First-principles data

crystal  case  method  remark  result
Co (0001) bonded to TaSi2 (11−21)  -  r2SCAN+rVV10  -  metal–substrate distance 1.83 Å
interface of InAsP (P fraction 0.75) with InAsP (P fraction 0.875) (substrate: InP(001))  -  HSE06 + spin-orbit coupling  -  conduction band offset (InAs0.125P0.875 relative to InAs0.25P0.75) 0.055 eV; valence band offset (InAs0.25P0.75 relative to InAs0.125P0.875) 0.085 eV; calculated energy gap of InAs0.25P0.75 1.094 eV; calculated energy gap of InAs0.125P0.875 1.234 eV
Ti3Ru on amorphous HfO2  -  r²SCAN  a learned potential made the glass  vacuum work function of the separated metal slab 3.517 eV; unrelaxed W_sep 3.783 J/m²
Mg (0001) bonded to N-terminated Ta2N (11−21)  -  r2SCAN+rVV10  -  interfacial cleavage energy 1.89 J/m²; W_adh (upper limit 2 × metal surface energy) 1.33 J/m²; equilibrium wetting angle θeq 0 degrees; metal–substrate distance 1.35 Å
P-6m2 ZrTe(10-11) on I41/amd TiO2(101)  -  r2SCAN+rVV10  -  shortest interatomic distance across the interface 2.20 Å; potential step due to the interface dipole -1.72 eV
type-A CoSi2 contact on Si(111), CoSi2(111)∥Si(111), with N dopant atoms on interfacial Si sites  sheet concentration of 1.95×10¹⁴ atoms/cm²  r²SCAN  another sort of site lies lower; an idealized interface; this method failed its lab check  Schottky barrier height change for electrons relative to the clean interface 0.10 eV
Ta5Si3/Si (001) interface, with interfacial Pt  -  r²SCAN  -  interface energy per unit area 1.13 J/m²
Pt_Ti at the TiSi(101)/Si(001) interface  sheet concentration of 1.69×10¹⁴ atoms/cm²  HSE  another sort of site lies lower; a lone dopant may differ; an idealized interface; the same calculation in r2SCAN failed its lab check  bulk-to-interface segregation energy ΔE_seg (TiSi bulk reference) -0.04 eV; Schottky barrier height change for electrons relative to the clean interface 0.00 eV